Simulation summary

Crystal  Space group  System  Method  Result  experimental value
PbCdSSe  R3m  -  vdW-DF-C09  lowest zone-centre optic mode frequency (negative when imaginary) 71.62 cm-1  -
cubic Lu3Ni4Sb4Y  No. 215  at a pressure of 9 GPa  DFT (PBEsol)  lowest zone-centre optic mode frequency (negative when imaginary) 94.11 cm-1  -
tetragonal Al4CoPtRh2  No. 123  -  MACE-MPA-0 (machine-learned potential)  lowest zone-centre optic mode frequency (negative when imaginary) 57.46 cm-1  -
C2Sr-II  No. 15  -  DFT (PBE)  lowest zone-centre optic mode frequency (negative when imaginary) 51.31 cm-1; mean electronic dielectric constant ε∞ 3.536; direction-averaged n(0) 1.881  -
hcp Ir  -  (0001) in-plane biaxial strain of +2%  GFN1-xTB (tight binding)  lowest zone-centre optic mode frequency (negative when imaginary) 68.36 cm-1  -
4H-Ge  P63/mmc  +1.12% shear strain between [1-100] and [0001]  Tersoff (force field)  lowest zone-centre optic mode frequency (negative when imaginary) 75.18 cm-1  -
wurtzite BP  No. 186  at a pressure of 2.5 GPa  DFT (PBEsol)  lowest zone-centre optic mode frequency (negative when imaginary) 208.6 cm-1; mean electronic dielectric constant ε∞ 9.258  BP (zinc-blende, F-43m) at ambient pressure: electronic permittivity 8.2
ZrTe2  -  sheet, +6% biaxial strain in its plane  DFT (PBEsol)  lowest zone-centre optic mode frequency (negative when imaginary) 98.57 cm-1  -
BaCaRu2O6  P4/mmm  -  MACE-MPA-0 (machine-learned potential)  lowest zone-centre optic mode frequency (negative when imaginary) -98.87 cm-1  -
hexagonal Hg2Na  No. 191  -  DFT (PBE)  lowest zone-centre optic mode frequency (negative when imaginary) 18.48 cm-1  -
Sn2GeSiO8  Cmmm  -1.5% biaxial strain in the (010) plane  DFT (PBEsol)  lowest zone-centre optic mode frequency (negative when imaginary) 93.35 cm-1; mean electronic dielectric constant ε∞ 4.190; direction-averaged n(0) 2.047  -
trigonal Lu2S2Se  No. 164  -  PET-OMat-S+D3(BJ) (machine-learned potential)  lowest zone-centre optic mode frequency (negative when imaginary) -42.36 cm-1  -
rhombohedral BiLaO6V2  No. 155  -  CHGNet 0.3.0 (machine-learned potential)  lowest zone-centre optic mode frequency (negative when imaginary) -51.56 cm-1  -
orthorhombic ordered Si0.5Ge0.5  No. 51  under uniaxial strain of -2.4% in the [001] direction  Tersoff (force field)  lowest zone-centre optic mode frequency (negative when imaginary) 176.3 cm-1  -
orthorhombic TiW  No. 65  uniaxial strain ∥ [010]: +3%, transverse dimensions constant  DFT (PBE)  lowest zone-centre optic mode frequency (negative when imaginary) 142.4 cm-1  -
orthorhombic AgW6  No. 69  -  GFN1-xTB (tight binding)  lowest zone-centre optic mode frequency (negative when imaginary) -57.34 cm-1  -